First-principles data

r²SCAN gives Hf2InO [R3m] (remark: doubtful: two programs disagree under PBEsol) a cell parameter along the c axis of 23.72 Å.
r²SCAN gives SrMgAl4 [P6/mmm] (-2% [11-20] uniaxial strain) a cell parameter along the c axis of 7.312 Å and a maximum first-shell bond length around strontium of 3.656 Å.
r²SCAN gives NaLuPo2 [R-3m] (+0.8% [11-20] uniaxial strain) a cell parameter along the c axis of 23.04 Å, a density ρ of 7.702 g/cc, a nearest-neighbor distance averaged over all atoms of 3.167 Å, a distance from lutetium to the closest atom in its first coordination shell of 3.123 Å, a maximum first-shell bond length around lutetium of 3.132 Å and an average strain perpendicular to the loading direction of -0.199 %.
r²SCAN gives α-TeO2 (+2.4% [100] uniaxial strain) a cell parameter along the c axis of 7.703 Å, a density ρ of 5.855 g/cc, a nearest-neighbor distance averaged over all atoms of 1.884 Å, a distance from oxygen to the closest atom in its first coordination shell of 1.883 Å, a maximum first-shell bond length around oxygen of 2.130 Å and an average strain perpendicular to the loading direction of -1.105 %. In the lab, unstrained TeO2 (paratellurite, P41212) shows a density of 6 g/cm³ (293 K). In the lab, unstrained TeO2 (paratellurite, tetragonal, P41212) shows a = 4.81, c = 7.613 Å.
r²SCAN predicts that YbRu2P2 [I4/mmm] (remark: doubtful) has a cell parameter along the c axis of 9.582 Å.
r²SCAN gives BiInS3 [P21/m] ((010) biaxial strain, ε = -1.6%) (remark: doubtful: two programs disagree under PBEsol) a cell parameter along the c axis of 9.873 Å.
r²SCAN gives Pb2SnSSe2 [P-3m1] ((10-10) biaxial strain, ε = +2%) a cell parameter along the c axis of 10.71 Å, a density ρ of 7.043 g/cc, a nearest-neighbor distance averaged over all atoms of 3.007 Å, a distance from tin to the closest atom in its first coordination shell of 3.019 Å, a maximum first-shell bond length around tin of 3.044 Å and a lattice strain perpendicular to the (10-10) planes of -1.774 %.
r²SCAN predicts that Cd3Hg2Se5 [I-4m2] (-1% uniaxial strain along [100]) has a cell parameter along the c axis of 30.93 Å, a density ρ of 6.479 g/cc, a nearest-neighbor distance averaged over all atoms of 2.659 Å, a distance from mercury to the closest atom in its first coordination shell of 2.672 Å, a maximum first-shell bond length around mercury of 2.675 Å and an average strain perpendicular to the loading direction of 0.363 %.
r²SCAN gives ZrMo2SiC4 [P3m1] ((10-10) biaxial strain, ε = -0.5%) a cell parameter along the c axis of 10.08 Å, a density ρ of 5.815 g/cc, a nearest-neighbor distance averaged over all atoms of 1.981 Å, a distance from silicon to the closest atom in its first coordination shell of 1.853 Å, a maximum first-shell bond length around silicon of 2.047 Å and a lattice strain perpendicular to the (10-10) planes of 0.469 %.
PBEsol predicts that Nb4W [I4/m] ((001) biaxial strain, ε = +1.5%) has a cell parameter along the c axis of 3.275 Å, a density ρ of 10.69 g/cc, a nearest-neighbor distance averaged over all atoms of 2.772 Å, a distance from niobium to the closest atom in its first coordination shell of 2.762 Å, a maximum first-shell bond length around niobium of 3.320 Å and a lattice strain perpendicular to the (001) planes of -1.857 %.
r²SCAN gives Ru2CoAl4 [R-3m] (-1% uniaxial strain along [11-20]) a cell parameter along the c axis of 19.98 Å, a density ρ of 6.224 g/cc, a nearest-neighbor distance averaged over all atoms of 2.504 Å, a distance from cobalt to the closest atom in its first coordination shell of 2.520 Å, a maximum first-shell bond length around cobalt of 2.556 Å and an average strain perpendicular to the loading direction of 0.311 %.
r²SCAN gives InAl3Sb4 [I-42m] (-1% biaxial strain in the (100) plane) a cell parameter along the c axis of 12.40 Å, a density ρ of 4.657 g/cc, a nearest-neighbor distance averaged over all atoms of 2.682 Å, a distance from indium to the closest atom in its first coordination shell of 2.811 Å, a maximum first-shell bond length around indium of 2.811 Å and a lattice strain perpendicular to the (100) planes of 0.961 %.